Calculated properties

| Crystal | Symmetry | System | Theory | Result | lab value |
|---|---|---|---|---|---|
| CaSiN2 | #122 | - | DFT (r2SCAN) | calculated density 3.33 g/cc; formation energy with respect to competing phases 17 meV per atom; atomisation energy per atom 5.51 eV/atom | - |
| Ag13Te | #2 | - | r2SCAN+rVV10 | calculated density 9.81 g/cc; formation energy with respect to competing phases 19 meV per atom; atomisation energy per atom 3.12 eV/atom; N(EF) 0.22 per eV per atom | - |
| Pb3O4 | P42/mbc | - | DFT (r2SCAN) | calculated density 8.67 g/cc; formation energy with respect to competing phases -26 meV per atom; atomisation energy per atom 4.00 eV/atom | density = 8.92 g/cm³ (minium), cohesive energy = 3.3927 eV per atom (tetragonal, 0 K) |
| Ru6Nb7B8 | #175 | - | DFT (r2SCAN) | calculated density 9.08 g/cc; formation energy with respect to competing phases -24 meV per atom; atomisation energy per atom 6.97 eV/atom; N(EF) 0.39 per eV per atom | - |
| Li3TaPd3S4 | P-43m | - | DFT (r2SCAN) | calculated density 5.45 g/cc; formation energy with respect to competing phases 110 meV per atom; atomisation energy per atom 4.26 eV/atom | - |
| CuAg3Na20Ge8Se28 | #3 | - | HSEsol | calculated density 4.03 g/cc | - |
| AgBi | Pmma | no spin | r2SCAN+rVV10 | calculated density 10.83 g/cc; atomisation energy per atom 2.76 eV/atom; N(EF) 0.38 per eV per atom | - |
| Ti2FeCo3GaGe | R3m | - | DFT (r2SCAN) | calculated density 7.97 g/cc; formation energy with respect to competing phases 41 meV per atom; atomisation energy per atom 4.81 eV/atom; N(EF) 0.28 per eV per atom | - |
| TiFeN2 | #51 | - | DFT (r2SCAN) | calculated density 5.04 g/cc; formation energy with respect to competing phases 51 meV per atom; atomisation energy per atom 5.74 eV/atom; N(EF) 0.23 per eV per atom | - |
| Ba2PbO6S | #36 | - | DFT (r2SCAN) | calculated density 5.22 g/cc; formation energy with respect to competing phases 66 meV per atom; atomisation energy per atom 4.93 eV/atom | - |
| SrSi2S5 | I-42d | - | DFT (r2SCAN) | calculated density 2.65 g/cc; formation energy with respect to competing phases -5 meV per atom; atomisation energy per atom 4.47 eV/atom | - |
| La6Cu5Sb9 | I-4 | no spin | DFT (r2SCAN) | calculated density 7.29 g/cc; atomisation energy per atom 4.12 eV/atom; N(EF) 0.449 per eV per atom | - |